t-HfO2 (001) slab in vacuum (P42/nmc, 2 cation layers), Miller indices referred to a 3.6 × 3.6 × 5.2 Å cell, 2 H2O adsorbed per 25 Å² surface cell on each side / one-shot HSE06 on r²SCAN+rVV10 orbitals and geometries (remark: not checked against measurements; the film left that phase as it relaxed, and what it became depends on the search; sensitive to the arrangement of H; the k-mesh can miss a band edge) / IP (average of both sides): 6.42 eV / electron affinity averaged over both surfaces: 0.71 eV / calculated band gap E_g (counting any surface states): 5.70 eV
cubic ZrO2 (111) slab model (space group P-43m, 5 cation layers, no substrate), at -6% biaxial strain, bare, held to its symmetry / r²SCAN+rVV10 (remark: not checked against measurements; keeps its phase only while its symmetry is held; the k-mesh can miss a band edge) / ionisation energy E_I on the P+ side: 7.33 eV / IP on the negative side of the polarization: 7.51 eV / electron affinity χ of the positively poled surface: 3.13 eV / P− surface electron affinity: 3.31 eV / calculated band gap E_g (counting any surface states): 4.20 eV
free-standing (011) slab of polar orthorhombic (Pca21) Hf0.5Zr0.5O2 with 8 cation layers, polar direction c, Hf/Zr/Hf/Zr plane sequence, each surface loses 3 O and gains as many NH per 37 Å² cell / one-shot HSE06 on r²SCAN+rVV10 orbitals and geometries (remark: this method missed its lab check; it may have no barrier to the lower form; sensitive to the arrangement of H; only metastable; the k-mesh can miss a band edge) / ionisation energy from the bulk band edge (polarisation's positive face): 5.74 eV / bulk-referenced ionization potential of the negatively polarized surface: 6.49 eV